Calculated properties

Crystal	Space group	System	Method	Remark	Result
Ta$_2$O$_5$ (tantalum(V) oxide)	Pmmn, #59	-	PBEsol	doubtful	cell parameter along the c axis 3.867 Å
InTe (indium(II) telluride)	-	nanosheet, under an in-plane biaxial strain of +2%	PET-OMat-S (machine-learned potential)	without LO-TO splitting	highest-frequency Γ mode without LO–TO splitting 187 cm^-1
MgAuBi	P4/nmm, #129	-	PBEsol	-	V/N 23.5 Å³ per atom
IrCoSi$_2$	P4/mmm, #123	-	PBE	-	a-axis lattice constant 2.898 Å; cell parameter along the c axis 5.747 Å; mass density 10.57 g/cm^3; mean distance to the closest neighbouring atom 2.461 Å
TaNbAl6	Cmmm	-2.25% biaxial strain in the (010) plane	WC	-	density of states within about 0.2 eV of the Fermi energy 0.135 states/eV per atom; strain energy per atom 18.15 meV atom⁻¹; average in-plane stress (σ$_{xx}$ + σ$_{yy}$)/2 (tensile > 0) -8.656 GPa
Ta$_3$Ru$_2$	P4/mmm, #123	(100) biaxial strain, ε = -0.5%	PBE	-	density of states within about 0.2 eV of the Fermi energy 0.937 states/eV per atom
ordered Mo$_{0.75}$W$_{0.25}$Si$_2$	Immm, #71	under biaxial strain of +1.5% in the (010) plane, other dimensions fixed	r2SCAN	-	density of states within about 0.4 eV of the Fermi energy 0.094 states/eV per atom; strain energy per atom 9.559 meV atom⁻¹; average in-plane stress (σ$_{xx}$ + σ$_{yy}$)/2 (tensile > 0) 7.558 GPa
SnSi$_2$Ge$_3$	Cm, #8	Cm ordering	LAK	-	V/N 24.7 Å³ per atom
SnZnTeSe	R3m, #160	-	PBE	doubtful: the gap is so narrow that the bands may be inverted	hole effective mass (harmonic mean over directions) 0.280 m_0
Sn$_2$OF$_2$	C2/m, #12	-1.5% [001] uniaxial strain	GLLB-SC	-	computed lowest direct bandgap 4.170 eV
Fe$_2$CoNi$_5$	P4/mmm, #123	-	EAM (force field)	-	V/N 11.1 Å³ per atom
face-centered cubic palladium	-	-	rSCAN	-	density of states within about 0.2 eV of the Fermi energy 2.069 states/eV per atom; mean magnitude of the group velocity on the Fermi surface 2.909 10⁵ m/s